First-principles data

[ωB97X-D3(BJ)] O-transfer channel of the gas-phase Pt(CH3)2(CO)2 + N2O reaction leading to PtO(CH3)2(CO)2 + N2 (remark: a species has a lower, rearranged form): length of the newly formed Pt–O bond in the first product = 1.82 Å, Mayer bond order (MBO) of the newly formed Pt–O bond in the first product = 1.32, Hirshfeld atomic charge of platinum in product 1 = 0.49 e